Compound & Space group & Case & Functional & Remark & Diffusion activation energy at constant vacancy concentration [eV] \\
\hline
Al3Ni2 & P-3m1, no. 164 & Cr diffusing by the vacancy mechanism, on Ni's site, paired with a vacancy of Ni & RPBE on r²SCAN geometries & the same calculation in r2SCAN missed its lab check; an upper bound & 1.97 \\